When Ru₂SrGeAs (space group I4mm) is calculated with DFT-PBEsol, the calculated bandgap energy is 0.00 eV.
We ran DFT-HSE06 on the Ni₃PdFe (100) surface (space group P-1) (film 8.2 angstroms in thickness) and found that its near-Fermi-level density of states (DOS, window half-width ≈ 0.2 eV) is 0.253 states/eV per atom, its near-EF spin polarization is -5.01 % and its maximum site-projected spin moment is 3.484 Bohr magnetons.
We ran r2SCAN+rVV10 on the point defect V_Cr⁰ (site 2 of 3) in CoCrNb (space group Amm2) (cell size N_atoms = 36) and found that its near-Fermi-level density of states (DOS, window half-width ≈ 0.4 eV) is 1.159 states/eV per atom.
When the (0001) surface of Ru3Ir (space group P63/mmc) (8.6 Å film) is calculated with DFT-r2SCAN, the near-Fermi-level density of states (DOS, window half-width ≈ 0.2 eV) is 1.073 states/eV per atom.
When MgSc2Ru4Al (space group P4/mmm) is calculated with r2SCAN+SOC, the near-Fermi-level density of states (DOS, window half-width ≈ 0.4 eV) is 0.938 states/eV per atom.
We ran HSE12 on the (11-20) surface of Mg2SeTe (space group R3m) (19.7 Å film) (remark: doubtful: it includes the strain energy of another functional's geometry) and found that its surface energy is 0.36 J m⁻².
When the (001) surface of Co4AgSe8 (space group F-43m) (5.0 Å film) is calculated with DFT-HSE06, the calculated bandgap energy is 0.00 eV.
When Ru2Ni3Al3Si2 (space group Amm2) is calculated with MACE-MPA-0 (machine-learned potential) (remark: doubtful: the cell and its end members may not have kept one structure), the excess enthalpy over a mechanical mixture of Cmmm Ru₂Ni₃Al₅ and Cmmm Ru₂Ni₃Si₅ is -57.60 meV/atom.
When the (010) surface of In2Ga2BAs5 (space group Cm) (4.0 Å film) is calculated with HSEsol, the calculated direct band gap is 2.135 eV.
We ran DFT-PBEsol on InAgAu (space group I4mm) and found that its cell volume per atom is 18.5 Å^3/atom.
We ran DFT-r2SCAN on the point defect Sn_Hf⁰ in SnFe₃Hf₂ (space group P6₃/mmc) (supercell size: 36 atoms, reference: pure elements) and found that its defect formation enthalpy ΔHf is 1.11 eV.
We ran DFT-r2SCAN on OsRb₂O₄ (space group I-42m) and found that its CBM effective mass is 3.24 mₑ.
We ran DFT-r2SCAN on the (110) surface of V2In (space group I4/mmm) (4.5 Å film) (remark: doubtful) and found that its nearest-neighbor distance averaged over all atoms is 2.337 Å and its shortest interatomic distance d_min is 2.072 Å.
We ran mBEEF on Ag₂Ba (space group P6/mmm) and found that its near-Fermi-level density of states (DOS, window half-width ≈ 0.2 eV) is 0.374 states/eV per atom and its average Fermi velocity is 6.310 10⁵ m/s.
When RhLiRb₂Br₆ (space group P-3m1) is calculated with DFT-PBEsol, the cell volume per atom is 29.3 Å^3/atom.
We ran r2SCAN+D4 on the ZnCd₂SSe₂ (11-20) surface (space group P3m1) (film 8.3 angstroms in thickness) and found that its calculated direct band gap is 2.074 eV.